## CuVO4 (Imma)
strained cells' stresses (r2SCAN+U+rVV10) results
P-wave modulus (AMSET input): 171 GPa

## InMg$_2$AgSe$_4$ (#31), temperature: 600, bands: hse06, carriers: electrons, doping: 19
strained cells' stresses (r2SCAN+rVV10) results
P-wave modulus (AMSET input): 71 GPa

## In3AsSe6 (P-1)
strained cells' stresses (r2SCAN+rVV10) results
P-wave modulus (AMSET input): 41 GPa

## MgSb$_2$Te$_4$ (#166)
strained cells' stresses (r2SCAN+rVV10) results
P-wave modulus (AMSET input): 59 GPa

## SnCa$_3$Se$_4$ (#166), temperature: 600, bands: hse06, carriers: holes, doping: 19
strained cells' stresses (r2SCAN) results
P-wave modulus (AMSET input): 97 GPa

## HgBeTe2 (I-42d), temperature: 600, bands: hse06, carriers: electrons, doping: 19
strained cells' stresses (r2SCAN) results
P-wave modulus (AMSET input): 82 GPa